Relaxed structures from a DFT study of interstitial Na at the Si core of the Frank partial of vacancy type in SiC (P63mc)

They can include metastable forms and reference structures, such as a clean host or a free molecule. Learned potentials proposed many of the starting structures, and made any amorphous part.

The defect in the dipole's cell (C360NaSi360, charge -3, net moment 1.8 μB), relaxed in r2SCAN:
721
Lattice="15.9459 -19.0004 0.0069 16.0182 19.0004 0.1043 0 0 12.3107" pbc="T T T"
Si 21.266 -10.886 0.049
C 15.938 -9.071 0.034
Si 14.18 -8.364 0.028
Si 19.474 -8.435 0.049
C 14.196 -6.486 0.048
C 21.254 -8.998 0.054
Si 24.8 -8.039 0.071
C 19.478 -6.55 0.064
C 24.801 -6.171 0.072
Si 15.982 -5.928 0.061
Si 21.232 -5.866 0.068
C 16.027 -4.059 0.088
C 21.239 -4.007 0.077
C 10.71 -3.709 0.062
Si 17.792 -3.435 0.087
Si 12.549 -3.336 0.091
C 17.864 -1.566 0.107
Si 16.129 -0.933 0.126
Si 21.325 -0.896 0.086
C 16.109 0.93 0.143
C 21.234 0.918 0.113
Si 19.527 1.542 0.118
C 8.989 2.863 0.118
C 14.291 3.41 0.142
C 19.49 3.417 0.111
Si 10.732 3.744 0.145
Si 21.264 3.957 0.1
Si 16.034 4.053 0.125
C 10.69 5.604 0.112
Si 7.118 5.743 0.069
C 21.282 5.835 0.094
C 16.012 5.929 0.107
Si 12.46 6.374 0.111
Si 17.778 6.563 0.099
C 7.129 7.653 0.068
C 12.471 8.253 0.095
C 17.772 8.459 0.087
Si 10.662 8.682 0.089
Si 15.998 9.075 0.089
C 10.666 10.564 0.074
C 12.69 -1.511 0.165
Si 10.981 -0.87 0.219
Si 14.382 1.55 0.176
C 11.039 0.918 0.276
Si 9.219 1.019 0.387
Si 6.347 0.233 1.226
C 8.002 -3.322 1.409
Si 4.46 -2.304 1.435
C 4.497 -0.36 1.368
C 16.795 -16.75 1.495
C 18.625 -14.198 1.533
C 13.247 -14.025 1.526
Si 15.04 -13.483 1.532
C 9.736 -11.096 1.533
Si 13.291 -10.819 1.548
C 7.948 -8.391 1.512
Si 11.516 -8.147 1.546
C 6.168 -5.68 1.486
Si 7.972 -5.227 1.469
C 2.636 -2.905 1.463
Si 24.129 -1.034 1.547
Si 0.799 0.327 1.458
C 6.355 2.287 1.487
Si 2.669 2.878 1.487
Si 20.408 -13.519 1.556
C 15.049 -11.563 1.553
C 20.404 -11.588 1.58
Si 18.61 -10.997 1.568
C 18.6 -9.096 1.583
C 13.27 -8.926 1.561
C 23.926 -8.748 1.608
Si 16.831 -8.455 1.579
Si 22.118 -8.307 1.598
C 16.843 -6.567 1.598
C 22.114 -6.442 1.607
C 11.521 -6.264 1.559
Si 18.609 -5.935 1.605
Si 13.34 -5.831 1.588
Si 23.859 -5.712 1.609
C 18.64 -4.066 1.623
C 13.397 -3.982 1.626
C 23.817 -3.898 1.608
Si 15.182 -3.416 1.631
Si 20.391 -3.401 1.621
Si 9.818 -3.012 1.604
Si 25.446 -2.984 1.569
C 29.135 -2.949 1.593
C 20.479 -1.549 1.633
Si 18.726 -0.932 1.646
C 30.917 -0.304 1.589
C 25.296 0.481 1.589
Si 27.231 0.607 1.554
C 27.388 2.554 1.609
Si 29.205 3.041 1.613
Si 8.036 3.305 1.633
C 22.104 3.339 1.639
Si 23.888 3.781 1.622
C 8.032 5.218 1.619
C 23.94 5.643 1.624
C 18.644 5.926 1.639
Si 25.759 5.999 1.629
Si 9.778 6.096 1.643
Si 15.13 6.534 1.645
Si 20.426 6.49 1.632
C 9.8 7.981 1.629
Si 7.983 8.373 1.61
C 15.126 8.421 1.631
C 20.422 8.381 1.623
Si 23.997 8.714 1.624
Si 13.333 8.942 1.631
Si 18.663 9.069 1.623
C 13.322 10.842 1.617
C 18.647 10.971 1.612
Si 11.512 11.304 1.613
Si 22.206 11.409 1.61
Si 16.865 11.631 1.613
C 11.497 13.22 1.607
C 16.848 13.552 1.601
Si 13.227 14.08 1.6
Si 18.645 14.174 1.59
Si 14.993 16.761 1.586
C 15.273 -1.553 1.666
Si 13.549 -0.915 1.7
C 13.559 0.927 1.727
C 18.667 0.927 1.659
Si 22.2 1.46 1.658
Si 16.947 1.559 1.676
C 11.678 3.321 1.694
C 16.892 3.438 1.664
Si 13.41 3.989 1.679
Si 18.649 4.046 1.65
C 13.373 5.841 1.652
C 9.954 -1.181 1.787
Si 11.823 1.506 1.789
C 8.767 -0.073 2.034
C 7.29 -0.566 2.599
Si 7.184 -2.512 2.903
Si 3.577 0.301 2.939
C 14.062 -16.678 3.045
Si 15.89 -16.096 3.041
C 8.835 -5.953 3.026
Si 5.319 -4.949 3.018
C 5.352 -3.006 2.982
C 1.731 -0.324 2.984
C 3.594 2.236 3.016
Si 5.41 2.901 3.035
C 15.924 -14.166 3.066
Si 17.721 -13.557 3.076
Si 12.391 -13.293 3.068
C 17.722 -11.635 3.102
C 12.392 -11.376 3.084
Si 15.947 -10.967 3.096
Si 21.266 -10.886 3.127
Si 10.64 -10.571 3.075
C 15.939 -9.07 3.112
C 21.253 -8.998 3.133
C 10.604 -8.676 3.08
Si 14.18 -8.364 3.105
Si 19.474 -8.434 3.127
Si 24.799 -8.037 3.15
Si 8.849 -7.853 3.05
C 14.196 -6.486 3.125
C 19.479 -6.548 3.142
C 24.797 -6.167 3.15
Si 15.982 -5.928 3.139
Si 21.234 -5.863 3.147
Si 10.662 -5.573 3.097
C 10.711 -3.709 3.139
Si 28.245 -2.38 3.146
C 28.133 -0.217 3.144
Si 29.995 0.368 3.136
Si 24.414 1.282 3.147
C 5.387 4.872 3.087
Si 7.118 5.743 3.146
C 7.129 7.653 3.146
Si 19.544 11.582 3.148
C 14.155 13.49 3.145
C 19.534 13.503 3.132
Si 15.938 14.189 3.139
C 15.916 16.116 3.127
Si 17.743 16.753 3.107
Si 26.517 -5.254 3.152
C 16.028 -4.059 3.165
C 21.245 -4.003 3.159
Si 17.792 -3.435 3.166
Si 12.549 -3.336 3.169
Si 22.98 -3.305 3.155
C 26.475 -3.325 3.152
C 17.865 -1.566 3.185
C 12.691 -1.511 3.242
C 23.147 -1.419 3.158
Na 26.037 -1.03 3.151
Si 16.13 -0.933 3.204
Si 21.337 -0.896 3.174
C 16.109 0.93 3.221
C 21.227 0.917 3.191
Si 19.524 1.541 3.196
C 8.989 2.863 3.196
C 24.72 3.112 3.16
Si 26.546 3.33 3.159
C 14.291 3.41 3.22
C 19.491 3.417 3.189
Si 10.732 3.744 3.223
Si 21.265 3.956 3.179
Si 16.034 4.053 3.203
C 26.615 5.259 3.167
C 10.69 5.604 3.189
C 21.283 5.834 3.171
C 16.012 5.929 3.185
Si 23.082 6.313 3.165
Si 12.46 6.374 3.188
Si 17.778 6.563 3.177
C 23.08 8.197 3.163
C 12.47 8.254 3.173
C 17.772 8.459 3.165
Si 10.662 8.683 3.166
Si 21.327 8.944 3.16
Si 15.998 9.075 3.167
C 10.665 10.565 3.152
C 21.308 10.84 3.15
C 15.979 10.978 3.154
Si 14.181 11.551 3.154
Si 10.981 -0.87 3.296
Si 14.382 1.55 3.254
C 11.039 0.918 3.354
Si 9.219 1.019 3.465
Si 6.347 0.233 4.304
C 4.498 -0.36 4.446
Si 7.972 -5.227 4.547
C 8.002 -3.322 4.487
C 2.636 -2.905 4.541
Si 4.46 -2.304 4.513
Si 0.8 0.327 4.538
C 16.795 -16.75 4.574
C 18.625 -14.198 4.611
C 13.247 -14.025 4.604
Si 15.041 -13.483 4.609
Si 20.408 -13.519 4.634
C 15.049 -11.563 4.631
C 9.736 -11.096 4.611
Si 18.61 -10.997 4.646
Si 13.291 -10.819 4.626
C 13.27 -8.926 4.639
C 7.948 -8.391 4.59
Si 11.516 -8.147 4.624
C 11.521 -6.264 4.637
C 6.168 -5.68 4.564
C 6.355 2.287 4.564
Si 2.669 2.878 4.564
C 20.404 -11.588 4.658
C 18.6 -9.096 4.661
C 23.926 -8.748 4.686
Si 16.831 -8.455 4.657
Si 22.118 -8.307 4.676
C 16.843 -6.567 4.676
C 22.114 -6.442 4.686
Si 18.609 -5.935 4.683
Si 13.34 -5.831 4.666
Si 23.859 -5.712 4.691
C 18.64 -4.066 4.701
C 13.397 -3.982 4.704
C 23.818 -3.898 4.7
Si 15.182 -3.416 4.709
Si 20.391 -3.401 4.701
Si 9.818 -3.012 4.681
Si 25.446 -2.984 4.737
C 29.135 -2.949 4.698
C 15.273 -1.553 4.744
C 20.479 -1.549 4.715
Si 18.726 -0.932 4.724
C 30.917 -0.304 4.672
C 25.299 0.482 4.707
Si 27.232 0.608 4.742
C 18.667 0.927 4.738
Si 22.204 1.459 4.728
C 27.389 2.555 4.703
Si 29.205 3.041 4.694
Si 8.036 3.305 4.71
C 22.105 3.339 4.717
C 16.892 3.438 4.741
Si 23.889 3.781 4.706
Si 18.649 4.045 4.728
C 8.032 5.218 4.697
C 23.94 5.643 4.704
C 13.373 5.841 4.73
C 18.644 5.926 4.716
Si 25.759 5.999 4.708
Si 9.778 6.096 4.721
Si 15.13 6.534 4.722
Si 20.426 6.489 4.709
C 9.8 7.981 4.707
Si 7.983 8.373 4.687
C 15.126 8.421 4.708
C 20.422 8.381 4.7
Si 23.997 8.714 4.702
Si 13.333 8.942 4.709
Si 18.663 9.069 4.701
C 13.322 10.842 4.695
C 18.647 10.971 4.69
Si 11.512 11.304 4.69
Si 22.206 11.409 4.688
Si 16.865 11.631 4.691
C 11.497 13.22 4.684
C 16.848 13.552 4.679
Si 13.227 14.08 4.688
Si 18.645 14.174 4.668
Si 14.994 16.761 4.672
Si 24.131 -1.034 4.764
Si 13.549 -0.915 4.777
C 13.559 0.927 4.805
Si 16.947 1.559 4.755
C 11.678 3.321 4.772
Si 13.41 3.989 4.756
C 9.954 -1.181 4.864
Si 11.823 1.506 4.866
C 8.767 -0.073 5.112
C 7.29 -0.566 5.677
Si 7.185 -2.512 5.981
Si 3.577 0.301 6.017
C 14.057 -16.685 6.123
Si 15.886 -16.1 6.12
C 15.922 -14.169 6.144
Si 12.39 -13.294 6.147
Si 8.849 -7.853 6.128
C 8.835 -5.953 6.104
Si 5.319 -4.949 6.096
C 5.352 -3.006 6.059
C 1.731 -0.324 6.063
C 3.594 2.236 6.094
Si 5.41 2.901 6.113
Si 17.72 -13.559 6.153
C 17.721 -11.636 6.179
C 12.392 -11.376 6.162
Si 15.947 -10.968 6.175
Si 21.266 -10.886 6.205
Si 10.64 -10.571 6.153
C 15.938 -9.071 6.19
C 21.254 -8.998 6.211
C 10.604 -8.676 6.158
Si 14.18 -8.364 6.183
Si 19.474 -8.435 6.205
Si 24.8 -8.039 6.228
C 14.196 -6.486 6.203
C 19.478 -6.55 6.221
C 24.801 -6.171 6.227
Si 15.982 -5.928 6.217
Si 21.232 -5.866 6.227
Si 10.662 -5.573 6.175
Si 26.523 -5.258 6.235
C 16.027 -4.059 6.243
C 21.239 -4.007 6.24
C 10.711 -3.709 6.217
Si 17.792 -3.435 6.244
Si 12.549 -3.336 6.246
Si 22.972 -3.317 6.247
C 26.49 -3.334 6.24
Si 28.164 -2.319 6.227
C 28.104 -0.256 6.233
Si 29.985 0.357 6.218
Si 24.444 1.266 6.247
C 24.719 3.106 6.241
Si 26.546 3.332 6.247
C 5.387 4.871 6.165
C 26.614 5.261 6.247
Si 7.118 5.743 6.224
C 21.282 5.835 6.248
Si 23.082 6.314 6.244
C 7.129 7.653 6.224
C 23.08 8.198 6.241
C 17.772 8.459 6.242
Si 10.662 8.682 6.244
Si 21.327 8.944 6.238
Si 15.998 9.075 6.244
C 10.666 10.564 6.23
C 21.308 10.84 6.228
C 15.979 10.978 6.232
Si 14.18 11.551 6.233
Si 19.544 11.582 6.226
C 14.155 13.489 6.226
C 19.534 13.503 6.21
Si 15.938 14.189 6.218
C 15.916 16.116 6.208
Si 17.742 16.753 6.187
C 17.864 -1.566 6.263
C 12.69 -1.511 6.319
C 23.116 -1.437 6.271
Si 16.13 -0.933 6.282
Si 21.326 -0.896 6.262
C 16.109 0.93 6.299
C 21.235 0.918 6.27
Si 14.382 1.55 6.332
Si 19.529 1.541 6.274
C 8.989 2.863 6.274
C 14.291 3.41 6.298
C 19.491 3.417 6.266
Si 10.732 3.744 6.301
Si 21.264 3.957 6.257
Si 16.034 4.053 6.28
C 10.69 5.604 6.267
C 16.012 5.929 6.263
Si 12.46 6.374 6.266
Si 17.778 6.563 6.254
C 12.471 8.253 6.251
Si 10.981 -0.87 6.374
C 11.039 0.918 6.431
Si 9.219 1.019 6.543
Si 6.347 0.233 7.381
C 4.498 -0.36 7.524
C 6.169 -5.68 7.641
Si 7.972 -5.227 7.625
C 8.002 -3.322 7.565
C 2.636 -2.905 7.619
Si 4.46 -2.304 7.59
Si 0.797 0.325 7.616
C 6.355 2.287 7.642
Si 2.667 2.877 7.642
C 16.793 -16.752 7.652
C 18.624 -14.199 7.688
C 13.243 -14.031 7.682
Si 15.037 -13.487 7.687
Si 20.408 -13.52 7.711
C 15.048 -11.565 7.709
C 20.404 -11.588 7.736
C 9.736 -11.096 7.689
Si 18.61 -10.998 7.724
Si 13.291 -10.82 7.704
C 18.6 -9.097 7.739
C 13.27 -8.926 7.716
Si 16.831 -8.456 7.734
C 7.948 -8.39 7.667
Si 11.516 -8.147 7.702
C 11.521 -6.264 7.714
Si 13.339 -5.831 7.744
C 30.913 -0.306 7.749
Si 18.645 14.174 7.746
Si 14.979 16.76 7.746
C 23.927 -8.749 7.764
Si 22.12 -8.306 7.754
C 16.843 -6.567 7.754
C 22.117 -6.441 7.763
Si 18.608 -5.936 7.761
Si 23.866 -5.709 7.768
C 18.638 -4.067 7.78
C 13.397 -3.982 7.781
C 23.839 -3.897 7.773
Si 15.181 -3.416 7.786
Si 20.388 -3.401 7.781
Si 9.818 -3.013 7.759
Si 25.479 -2.95 7.776
C 29.115 -2.932 7.762
C 15.271 -1.553 7.821
C 20.471 -1.549 7.796
Si 24.211 -1.058 7.785
Si 18.722 -0.932 7.804
C 25.302 0.461 7.769
Si 27.191 0.531 7.773
C 18.669 0.927 7.816
Si 22.215 1.466 7.809
Si 16.949 1.56 7.832
C 27.382 2.527 7.774
Si 29.193 3.028 7.771
Si 8.036 3.305 7.788
C 11.678 3.321 7.849
C 22.103 3.343 7.795
C 16.892 3.438 7.819
Si 23.889 3.781 7.783
Si 13.41 3.989 7.834
Si 18.649 4.045 7.806
C 8.032 5.217 7.774
C 23.94 5.643 7.781
C 13.373 5.841 7.808
C 18.644 5.926 7.794
Si 25.759 6 7.787
Si 9.778 6.096 7.799
Si 15.13 6.534 7.8
Si 20.426 6.49 7.787
C 9.8 7.98 7.785
Si 7.984 8.373 7.765
C 15.126 8.421 7.786
C 20.422 8.381 7.778
Si 23.997 8.715 7.78
Si 13.333 8.941 7.787
Si 18.663 9.069 7.779
C 13.322 10.84 7.773
C 18.647 10.971 7.767
Si 11.513 11.303 7.769
Si 22.206 11.409 7.765
Si 16.865 11.631 7.768
C 11.499 13.216 7.764
C 16.848 13.552 7.757
Si 13.221 14.094 7.762
C 9.954 -1.181 7.942
Si 13.548 -0.914 7.855
C 13.559 0.927 7.883
Si 11.823 1.506 7.944
C 8.767 -0.074 8.189
C 7.29 -0.566 8.755
C 5.353 -3.007 9.137
Si 7.185 -2.512 9.058
C 1.73 -0.325 9.14
Si 3.577 0.3 9.094
C 14.053 -16.689 9.2
Si 15.883 -16.102 9.197
C 15.921 -14.17 9.222
Si 17.719 -13.56 9.231
Si 12.388 -13.297 9.224
C 12.391 -11.378 9.239
Si 10.641 -10.571 9.23
C 10.604 -8.676 9.235
Si 8.849 -7.853 9.206
C 8.835 -5.953 9.181
Si 5.319 -4.949 9.174
C 3.594 2.235 9.171
Si 5.41 2.901 9.19
C 5.386 4.871 9.242
C 17.721 -11.636 9.257
Si 15.946 -10.969 9.252
Si 21.266 -10.886 9.282
C 15.938 -9.072 9.267
C 21.254 -8.998 9.288
Si 14.18 -8.364 9.261
Si 19.474 -8.435 9.282
Si 24.801 -8.04 9.305
C 14.196 -6.486 9.281
C 19.48 -6.549 9.298
C 24.803 -6.172 9.305
Si 15.981 -5.928 9.294
Si 21.235 -5.864 9.303
Si 10.662 -5.573 9.252
Si 26.521 -5.252 9.308
C 16.025 -4.06 9.321
C 21.246 -4.004 9.314
C 10.711 -3.709 9.295
Si 17.789 -3.435 9.321
Si 12.549 -3.336 9.324
Si 22.985 -3.309 9.31
C 26.49 -3.328 9.307
Si 28.162 -2.318 9.302
C 17.859 -1.566 9.341
C 23.141 -1.428 9.313
Si 21.343 -0.896 9.329
C 28.09 -0.27 9.3
Si 29.973 0.354 9.291
C 21.239 0.918 9.347
Si 24.439 1.26 9.299
C 24.719 3.102 9.316
Si 26.546 3.32 9.314
C 19.49 3.417 9.344
Si 21.263 3.958 9.334
C 26.613 5.256 9.323
C 10.69 5.604 9.344
Si 7.118 5.743 9.302
C 21.282 5.836 9.326
C 16.012 5.929 9.34
Si 23.082 6.315 9.32
Si 12.46 6.373 9.344
Si 17.778 6.564 9.332
C 7.129 7.652 9.301
C 23.08 8.198 9.318
C 12.471 8.252 9.328
C 17.772 8.459 9.32
Si 10.663 8.681 9.322
Si 21.326 8.944 9.316
Si 15.997 9.075 9.322
C 10.666 10.562 9.307
C 21.308 10.84 9.306
C 15.978 10.979 9.31
Si 14.179 11.554 9.309
Si 19.544 11.582 9.304
C 14.153 13.494 9.3
C 19.535 13.502 9.287
Si 15.936 14.19 9.294
C 15.911 16.116 9.283
Si 17.739 16.752 9.263
C 12.69 -1.511 9.397
Si 16.127 -0.933 9.359
C 16.109 0.93 9.376
Si 14.382 1.55 9.409
Si 19.531 1.54 9.352
C 8.99 2.863 9.351
C 14.291 3.41 9.375
Si 10.732 3.743 9.378
Si 16.034 4.053 9.358
Si 10.981 -0.87 9.451
C 11.039 0.918 9.509
Si 9.219 1.019 9.62
Si 6.347 0.233 10.459
C 8.002 -3.322 10.643
C 4.498 -0.36 10.601
C 16.793 -16.752 10.728
C 7.948 -8.39 10.745
C 6.169 -5.68 10.719
Si 7.972 -5.227 10.702
C 2.636 -2.905 10.695
Si 4.46 -2.304 10.667
Si 0.797 0.325 10.692
C 6.355 2.287 10.72
Si 2.667 2.877 10.72
C 18.624 -14.199 10.766
C 13.243 -14.032 10.759
Si 15.037 -13.487 10.765
Si 20.408 -13.52 10.789
C 15.048 -11.565 10.786
C 20.404 -11.588 10.813
C 9.736 -11.096 10.766
Si 18.61 -10.998 10.801
Si 13.291 -10.82 10.781
C 18.6 -9.097 10.816
C 13.269 -8.926 10.794
C 23.927 -8.749 10.841
Si 16.831 -8.456 10.811
Si 22.12 -8.306 10.831
Si 11.516 -8.147 10.779
C 16.843 -6.567 10.83
C 22.117 -6.441 10.84
C 11.521 -6.264 10.792
Si 18.608 -5.936 10.837
Si 13.339 -5.831 10.821
Si 23.866 -5.709 10.842
C 23.839 -3.897 10.845
Si 9.818 -3.012 10.837
Si 25.479 -2.95 10.84
C 29.115 -2.933 10.84
Si 24.211 -1.058 10.835
C 30.913 -0.306 10.822
C 25.301 0.462 10.835
Si 27.191 0.531 10.832
C 27.381 2.527 10.848
Si 29.193 3.027 10.847
Si 7.984 8.373 10.843
C 13.322 10.84 10.849
C 18.647 10.971 10.845
Si 11.513 11.303 10.845
Si 22.206 11.409 10.843
Si 16.865 11.631 10.846
C 11.499 13.216 10.838
C 16.848 13.552 10.833
Si 13.221 14.094 10.837
Si 18.645 14.173 10.823
Si 14.979 16.76 10.822
C 18.638 -4.067 10.855
C 13.397 -3.982 10.859
Si 15.181 -3.416 10.864
Si 20.388 -3.401 10.852
C 15.271 -1.553 10.9
C 20.471 -1.549 10.862
Si 13.548 -0.914 10.933
Si 18.722 -0.932 10.877
C 18.669 0.927 10.892
Si 22.213 1.467 10.889
Si 16.948 1.56 10.909
Si 8.036 3.304 10.866
C 11.678 3.321 10.927
C 22.103 3.344 10.872
C 16.892 3.438 10.897
Si 23.888 3.78 10.855
Si 13.41 3.989 10.912
Si 18.649 4.045 10.883
C 8.032 5.217 10.852
C 23.94 5.643 10.858
C 13.373 5.841 10.885
C 18.644 5.926 10.872
Si 25.758 6 10.861
Si 9.778 6.096 10.876
Si 15.13 6.534 10.878
Si 20.426 6.49 10.865
C 9.8 7.98 10.862
C 15.126 8.421 10.864
C 20.422 8.381 10.856
Si 23.997 8.715 10.857
Si 13.333 8.941 10.864
Si 18.663 9.069 10.856
C 9.954 -1.181 11.02
C 13.559 0.927 10.96
Si 11.823 1.506 11.022
C 8.767 -0.073 11.267
C 7.29 -0.566 11.832
Si 7.185 -2.512 12.136
C 5.352 -3.007 12.214
C 1.731 -0.324 12.217
Si 3.577 0.3 12.172
C 3.594 2.236 12.249
C 14.057 -16.686 12.277
Si 15.886 -16.1 12.274
C 15.922 -14.169 12.299
Si 17.72 -13.559 12.308
Si 12.39 -13.294 12.3
C 17.721 -11.636 12.334
C 12.391 -11.377 12.317
Si 15.947 -10.968 12.329
Si 10.64 -10.571 12.307
C 10.604 -8.676 12.313
Si 8.849 -7.853 12.283
C 8.835 -5.953 12.259
Si 10.662 -5.573 12.33
Si 5.319 -4.949 12.251
Si 5.41 2.901 12.268
C 5.387 4.871 12.32
Si 17.742 16.752 12.339
Si 26.523 -5.258 12.38
Si 22.971 -3.317 12.373
C 26.49 -3.334 12.374
Si 28.164 -2.319 12.377
C 23.114 -1.437 12.354
C 28.102 -0.256 12.366
Si 29.984 0.357 12.364
Si 24.443 1.265 12.353
C 24.718 3.105 12.39
Si 26.545 3.332 12.381
C 26.613 5.26 12.398
Si 23.082 6.314 12.397
C 23.08 8.198 12.396
Si 21.326 8.944 12.393
C 21.308 10.84 12.384
C 15.979 10.978 12.387
Si 14.18 11.551 12.385
Si 19.544 11.582 12.381
C 14.155 13.489 12.374
C 19.534 13.503 12.365
Si 15.938 14.189 12.371
C 15.916 16.116 12.357
